Computed values

* C1 Si1 Ta2 in Pmmn, at p = 3 GPa: LDA density of states within about 0.2 eV of the Fermi level 0.544 states/eV per atom
* In3 N2 P1 in Cm, shear strain of +5.4% between the [001] and [010] directions: MACE-MPA-0 (machine-learned potential) energy relative to the unstrained cell 4.879 meV/atom, shear stress 1.547 GPa